Computed values

* BaCuN (P4_2/mmc): r2SCAN D_calc 6.08 g/cm3, ΔE vs. competing phases 99 meV/atom, total density of states (TDOS) at E_F 0.14 per eV per atom
* beryllium fluoride (I-4): PBE D_calc 1.31 g/cm3, cohesive energy 5.23 eV atom⁻¹ [expt.: BeF2 (amorphous, glass): density 1.99 g/cm³; BeF2 (phase not stated): cohesive energy 5.13 eV per atom (heats of formation)]
* Ba122 (I4/mmm): r2SCAN+rVV10 D_calc 6.27 g/cm3, ΔE vs. competing phases -88 meV/atom, cohesive energy 4.33 eV atom⁻¹, total density of states (TDOS) at E_F 0.10 per eV per atom
* manganese orthosilicate (I-42m): r2SCAN+U D_calc 3.52 g/cm3 [expt.: Mn2SiO4 (olivine, Pnma): density 4.127 g/cm³ (X-ray cell)]
* Cs2Sc2Sn3O10 (C2/m): r2SCAN D_calc 5.68 g/cm3, cohesive energy 5.21 eV atom⁻¹
* tungsten trioxide (Pna2_1): r2SCAN+D4 D_calc 7.30 g/cm3 [expt.: WO3 (P21/c): density 7.16 g/cm³ (crystalline, approximate)]
* La2PBr2 (P-3m1): r2SCAN+rVV10 D_calc 4.95 g/cm3, ΔE vs. competing phases -16 meV/atom, cohesive energy 5.07 eV atom⁻¹, total density of states (TDOS) at E_F 0.33 per eV per atom
* LaTiAsO6 (P312): r2SCAN D_calc 5.21 g/cm3, ΔE vs. competing phases 77 meV/atom, cohesive energy 5.94 eV atom⁻¹
* chalcopyrite AgFeSe2 (I-42d): r2SCAN+rVV10 D_calc 5.66 g/cm3, cohesive energy 3.66 eV atom⁻¹
* La6Sn3Br2Cl4 (P3m1): r2SCAN+rVV10 D_calc 5.20 g/cm3, ΔE vs. competing phases 30 meV/atom, cohesive energy 4.78 eV atom⁻¹
* TiGe3 (Cmcm): r2SCAN D_calc 6.58 g/cm3, ΔE vs. competing phases 150 meV/atom, cohesive energy 4.26 eV atom⁻¹, total density of states (TDOS) at E_F 0.30 per eV per atom
* Rb3LaBr6 (R-3c): r2SCAN D_calc 3.44 g/cm3, ΔE vs. competing phases 28 meV/atom, cohesive energy 3.54 eV atom⁻¹
* Pb(VO)2(PO4)2 (P2_1/c): r2SCAN+U D_calc 4.66 g/cm3, ΔE vs. competing phases -3 meV/atom
* Cd2In4Bi3 (R-3m): r2SCAN D_calc 8.54 g/cm3, cohesive energy 2.05 eV atom⁻¹, total density of states (TDOS) at E_F 0.397 per eV per atom
* (C2H6O)(Cl2) (P2/c): r2SCAN+D4 D_calc 1.47 g/cm3, ΔE vs. competing phases 302 meV/atom
* Ag2TcI6 (R-3): r2SCAN+rVV10 D_calc 6.01 g/cm3, ΔE vs. competing phases -4 meV/atom, cohesive energy 2.65 eV atom⁻¹